{"compound": "Ag₂ScY", "space_group": "Fm3̄m", "method": "DFT-HSE06", "calculated bandgap [eV]": 0.00}
{"compound": "FeTa₅", "space_group": "P4/mmm", "method": "DFT-HSE06", "calculated bandgap [eV]": 0.00}
{"compound": "zinc telluride (ZnTe)", "space_group": "P6₃mc", "system": "under 4 GPa", "method": "GLLB-SC", "calculated bandgap [eV]": 2.32, "lab value": "ZnTe (F-43m) at ambient pressure: band gap = 2.3 eV (bulk)"}
{"compound": "lithium niobite (LiNbO₂)", "space_group": "P6₃/mmc", "method": "PBEsol+DMFT", "calculated bandgap [eV]": 1.85}
{"compound": "Mo₃Ta₅", "space_group": "Cmmm", "method": "r²SCAN+SOC", "calculated bandgap [eV]": 0.00}
{"compound": "NbAl", "space_group": "P213", "method": "HISS", "calculated bandgap [eV]": 0.00}
{"compound": "AsAuSr₂", "space_group": "Fm3̄m", "system": "fixed Ba₂AuAs cell", "method": "WC", "calculated bandgap [eV]": 0.50}
{"compound": "ordered BaSn₀.₅Ge₀.₅", "space_group": "Amm2", "system": "+0.75% (001) biaxial strain", "method": "DFT-HSE06", "calculated bandgap [eV]": 0.00}
{"compound": "Hg₆SSe₅", "space_group": "P3m1", "system": "fixed Cd₆SSe₅ cell", "method": "HISS", "calculated bandgap [eV]": 0.26}
{"compound": "CuF₂O₂Pb₂", "space_group": "I4/mmm", "method": "DFT-r2SCAN", "calculated bandgap [eV]": 0.00}
{"compound": "diyttrium triselenide (Y₂Se₃)", "space_group": "C2/c", "method": "PBEsol0", "calculated bandgap [eV]": 2.77}
{"compound": "BSeTiZr", "space_group": "P6̄m2", "method": "BEEF-vdW", "calculated bandgap [eV]": 0.00}
{"compound": "AsBiCaO₆", "space_group": "P312", "method": "r²SCAN+D3(BJ)", "calculated bandgap [eV]": 2.24}
{"compound": "CdS₂Se₂Zn₃", "space_group": "R3m", "system": "fixed MgZn₃S₂Se₂ cell", "method": "GW (G₀W₀@HSE06)", "calculated bandgap [eV]": 2.31}
{"compound": "CGeSi₂", "space_group": "P3m1", "system": "+2.4% (0001) biaxial strain", "method": "DFT-HSE06", "calculated bandgap [eV]": 0.00}
{"compound": "Br₂ILi", "space_group": "P6₃/mmc", "system": "under uniaxial strain of +2% in the [11̄00] direction", "method": "DFT-r2SCAN", "calculated bandgap [eV]": 1.00}